Calculated properties

Calculations on the reaction cyclo[CH2CH2CH2CH2CH2CH2CH2CH2]* → cyclo[CH2CH2CH2CH2CH2CH2CH2CH]* + H* on Rh(211) with RPBE//rev-vdW-DF2 yield an apparent activation barrier, referenced to the gas-phase reactant of 1.00 eV. With r²SCAN+rVV10//rev-vdW-DF2, we obtain for the bond-breaking step CH3CH(CH3)OH* → CH3C(CH3)OH* + H* on fluorine-precovered iridium (111), 11.6 F nm⁻² (1.03 nm² surface supercell) (remark: the same calculation in rev-vdW-DF2 missed its lab check on clean surfaces' barriers; the barrier may be too low, as DFT didn't follow the whole path; any barrier to entering the layer is left out) an apparent activation barrier, referenced to the gas-phase reactant of -2.11 eV.